* VGeSn (space group Fdd2), (010) surface, 11.2 Å film: DFT-PBEsol work function 4.3 eV
* NbWMoC3 (space group Amm2), (010) surface, 5.9 Å film: DFT-PBEsol work function 4.2 eV